First-principles data

Sc5NiSb9 [P4/n] | GGA-PBE | calculated gap between filled and empty bands at the mesh's k-points, which can be wider than the band gap (0 if under 0.1 eV) 0.00 eV
Si5C3Ge2 [I-4m2], +1.6% biaxial strain in the (001) plane, other dimensions held | GGA-PBEsol (remark: doubtful) | energy relative to the unstrained cell 6.099 meV/atom
Co2RhW [P4/mmm], using the TaRhCo2 cell parameters | GGA-PBE | mean distance to the nearest neighbour 2.631 Å | mean distance from the W site to its 12 nearest neighbours 2.638 Å
SnFe3 [P63/mmc], spin polarisation off | GGA-PBEsol | density of states within about 0.2 eV of the Fermi level 2.958 states/eV per atom | energy relative to the ferromagnetic start 371.2 meV per Fe atom
AgAuCu2 [Pmm2], (001) in-plane biaxial strain of +0.5% | GGA-PBE | energy relative to the unstrained cell 0.461 meV/atom | mean in-plane stress, positive in tension 0.908 GPa
Bi2NiO4 [P42/mbc] | PBE+U | net moment 0.0 μB per atom
GaInAsSb [P3m1] | GGA-PBE | lattice constant a 4.371 Å | lattice constant c 7.264 Å | density 5.267 g/cm³ | mean distance to the nearest neighbour 2.656 Å
paraelectric lithium metatantalate, under an applied pressure of 16 GPa | GGA-PBEsol | mean electron mass 0.67 electron masses
Zr4Bi5P3 [Pm] | LDA | density 8.907 g/cm³ | mean distance to the nearest neighbour 2.780 Å | lattice constant a 6.833 Å | lattice constant b 3.663 Å | lattice constant c 11.20 Å | β of the conventional cell 91.59 °
InGa3Se2S2 [P3m1], +1.5% uniaxial strain along [1-100] | MACE-MPA-0+D3(BJ) (machine-learned potential) (remark: without LO-TO splitting) | top optical phonon 308 cm⁻¹
ZrSi2N4 [P21/m] | LDA | calculated band gap 1.8 eV
Rb3NaH4 [Pmmm], +0.5% [010] uniaxial strain | GGA-PBE | volume 24 Å³ per atom
Ti7NbN8 [C2/m], -2% uniaxial strain along [100] | GGA-PBEsol | lattice constant a 19.24 Å | lattice constant b 3.002 Å | lattice constant c 5.210 Å | density 5.983 g/cm³ | mean distance to the nearest neighbour 2.092 Å | shortest distance from N to its first shell of neighbours 2.069 Å
L12 Pt3Zn [Pm-3m] | PW91 | density of states within about 0.2 eV of the Fermi level 0.988 states/eV per atom
Cd4SSe3 [Cm], +1% [010] uniaxial strain | AM05 | energy relative to the unstrained cell 0.377 meV/atom | uniaxial stress, positive in tension 0.461 GPa
SnSiGe2 [P3m1], +2.4% [11-20] uniaxial strain | PET-MAD-S 1.6+D3(BJ) (machine-learned potential) | lowest optical phonon at the zone centre (negative if imaginary) 41.85 cm⁻¹